{"compound": "Pd5Zn", "space_group": "P-62m", "system": "(10-10) surface, 16.3 Å film", "method": "HSE06", "calculated E_g [eV]": 0.0}
{"compound": "Ni2SiO4", "space_group": "Fd-3m", "system": "Ag substituting for Ni, 1 in 8", "method": "HSE06", "calculated widest band gap in the vicinity of the Fermi level [eV]": 1.850, "calculated HOMO-LUMO energy gap ΔE_HL [eV]": 1.272, "total magnetic moment per cell [μB]": 15, "largest atomic spin magnetic moment [μB]": 1.749}